Computed values

MnCoAs (Pnma); r2SCAN; formation energy -0.29 eV per atom
BeAl4B2O10 (P21/c); r2SCAN; V/N 7.8 Å^3/atom
orthorhombic Cs2Te2 (Cmmm); G0W0 with spin-orbit coupling; calculated bandgap energy 2.02 eV
tetragonal BiAlO3 (I4/m); r²SCAN+rVV10; V/N 12.5 Å^3/atom
Sc2Fe3Al (P63/mmc), (10-10) surface; r2SCAN; E_vac − EF 3.61 eV
cubic PdP4F12 (I-43m); r²SCAN+rVV10; formation energy -2.46 eV per atom
orthorhombic Ni2VPb (Cmcm); r2SCAN; V/N 16.7 Å^3/atom
triclinic zinc pyrovanadate (P-1), spin-restricted; r²SCAN+rVV10; formation energy -2.21 eV per atom